Calculated properties

Cd4ZnS4Se in R3m, #160 by PBEsol+U => mh* (harmonic average over directions) 0.274 mₑ
BaSbO3 in R-3 by LAK (remark: doubtful) => mh* (harmonic average over directions) 0.684 mₑ
ordered Mg0.5Hg0.5S in Pmn21, #31 by DFT (PBEsol) (remark: doubtful) => mh* (harmonic average over directions) 0.637 mₑ
Cs2K2OIBr in I4mm, #107 by DFT (PBEsol) (remark: doubtful) => mh* (harmonic average over directions) 1.999 mₑ
CsSrP in P4/nmm, #129 by SCAN+rVV10 => mh* (harmonic average over directions) 1.056 mₑ
K6Au4BrCl in I4/mmm by r2SCAN meta-GGA => mh* (harmonic average over directions) 0.252 mₑ
K2SCl6 in C2/m, #12 by DFT (PBEsol) (remark: doubtful) => mh* (harmonic average over directions) 1.860 mₑ
Cs3FBr2 in P-3m1, #164 by r2SCAN meta-GGA (remark: doubtful) => mh* (harmonic average over directions) 2.209 mₑ
Hf2GeSiO8 in Cmm2 by r2SCAN meta-GGA => mh* (harmonic average over directions) 2.021 mₑ
K2CaMgP2 in P-4m2, #115 by DFT (PBEsol) (remark: doubtful) => mh* (harmonic average over directions) 2.134 mₑ
YTaO4 in I41/amd by r2SCAN meta-GGA (remark: doubtful) => mh* (harmonic average over directions) 4.997 mₑ
Rb2InBiBr5Cl in P1, #1 by r2SCAN meta-GGA => mh* (harmonic average over directions) 0.267 mₑ, maximum zone-centre vibrational frequency of the computational cell 186.9 cm^-1, mixing enthalpy with respect to R3 Rb2InBiCl6 and R3 Rb2InBiBr6 -0.199 meV atom⁻¹
KAcPH in P4/nmm, #129 by r2SCAN meta-GGA => mh* (harmonic average over directions) 0.792 mₑ
Ca2ThTeS3 in Amm2 by HLE17 (remark: doubtful) => mh* (harmonic average over directions) 1.323 mₑ
Cd6S2SeTe3 in P3m1 by r2SCAN meta-GGA => mh* (harmonic average over directions) 0.263 mₑ
Sr2AlVO6 in Fm-3m, #225 by r2SCAN meta-GGA (remark: doubtful) => mh* (harmonic average over directions) 1.101 mₑ
Ca2Cu4SeS3 in Cm, #8 by r2SCAN meta-GGA => mh* (harmonic average over directions) 0.450 mₑ, maximum zone-centre vibrational frequency of the computational cell 298.5 cm^-1, mixing enthalpy with respect to P-3m1 CaCu2S2 and P-3m1 CaCu2Se2 5.175 meV atom⁻¹
B4P2AsSb in P-4m2, #115 by TM => mh* (harmonic average over directions) 0.252 mₑ
SnGe2SiO8 in P-4, #81 by r2SCAN meta-GGA (remark: doubtful) => mh* (harmonic average over directions) 4.544 mₑ
Li2TiTeO6 in R3 by r²SCAN+D3(BJ)-ATM => mh* (harmonic average over directions) 3.331 mₑ, maximum zone-centre vibrational frequency of the computational cell 704.3 cm^-1
Sn4GeTe5 in I4 by r²SCAN+rVV10 => mh* (harmonic average over directions) 0.124 mₑ
Mg2BeHgZn2Te4S2 in P1 by DFT (PBEsol) => mh* (harmonic average over directions) 0.283 mₑ, Voigt–Reuss–Hill shear modulus 20.82 GPa, isotropic Young's modulus in the Voigt–Reuss–Hill (VRH) scheme 54.98 GPa, maximum zone-centre vibrational frequency of the computational cell 515.6 cm^-1, mixing enthalpy with respect to C2 Mg2BeHgZn2Te6 and C2 Mg2BeHgZn2S6 10.06 meV atom⁻¹, Poisson's ratio (Hill) 0.320
GaAl3BAs5 in R3m, #160 by AM05 (remark: doubtful: the gap is so narrow that the bands may be inverted) => mh* (harmonic average over directions) 0.135 mₑ
SnCd3Te4 in I-42m, #121 by MS1 => mh* (harmonic average over directions) 0.617 mₑ